## bixbyite indium(III) oxide, V_{In}-F_{O} associate, charge -1, spin 1/2, on the In site with 6 O at a mean 2.19 Å, about C1 symmetry, nucleus: In with 6 O at 2.05 to 2.28 Å, 2.28 Å from the atom with the most spin
r2SCAN on HSE06 geometries results
remark: this charge is never the stable one; the sign means little, as η is near 1
NQCC of ¹¹⁵In: -186 MHz

## IGZO (space group No. 10), Oᵢ-Sn_{Ga} associate, Ga and Zn ordered in rows, charge 0, spin 1/2, about C1 symmetry, nucleus: In with 7 O at 2.17 to 2.38 Å, 2.38 Å from the atom with the most spin
DD-PBE0 on HSE06 geometries results
remark: this charge is never the stable one
NQCC of ¹¹⁵In: 186 MHz
Voronoi spin population of the atom: -0.004 electrons